Simulation summary

Within PBEsol, trigonal HfBaAs2O8 (#164) (constrained to the BaHfV2O8 lattice) is found to have a G_VRH of 35.85 GPa, an aggregate Young's modulus Y (VRH) of 90.62 GPa, a c11 of 144.2 GPa, a c12 of 65.47 GPa and a c13 of 25.13 GPa. orthorhombic NbK3O2SeS (#35) was studied in r2SCAN, where its formation enthalpy equals -1.94 eV per atom. Na2CuSbS4 (Amm2) (-3% biaxial strain in the (001) plane) was studied in PBEsol (remark: doubtful), where its average DOS within approximately ±0.2 eV of the Fermi level equals 0.644 states/eV per atom and its E(ε) − E(0) equals 5.442 meV per atom. cubic FeCaSrGeO6 (#216) was studied in PBEsol+U+SOC, where its calculated E_g equals 0.00 eV. orthorhombic germane (#51) was studied in rev-vdW-DF2 (remark: doubtful), where its n at 589 nm equals 1.370. monoclinic In2Cu4Au3 (#12) was studied in SevenNet-l3i5 (machine-learned potential), where its lowest optical-branch frequency at the BZ center (negative for an imaginary mode) equals 29.42 cm^-1. trigonal Ga2Sb4N3P3 (#156) was studied in PET-MAD-S 1.6 (machine-learned potential), where its formation enthalpy equals 0.24 eV per atom. WCo2Ni (P4/mmm) (+2.4% uniaxial strain along [001]) was studied in LDA (remark: doubtful: the average over energy may be far from the value at the Fermi level itself, and can even change the other way), where its average DOS within approximately ±0.2 eV of the Fermi level equals 0.541 states/eV per atom.